r2SCAN+rVV10 predicts that a free-standing (001) slab of polar orthorhombic (Pca21) ZrO2 with 6 cation layers (polar axis along c, under -3% biaxial strain, clean surfaces labeled by the as-cut polarization) (remark: not checked against measurements; the film left that phase as it relaxed, and what it became depends on the search) has an average Bader charge per cation in cation layer 1 from the P+ surface of 2.60 e, an average Bader charge per cation in cation layer 2 from the P+ surface of 2.66 e, an average Bader charge per cation in cation layer 3 from the P+ surface of 2.67 e, an average Bader charge per cation in cation layer 4 from the P+ surface of 2.67 e, an average Bader charge per cation in cation layer 5 from the P+ surface of 2.66 e and an average Bader charge per cation in cation layer 6 from the P+ surface of 2.60 e.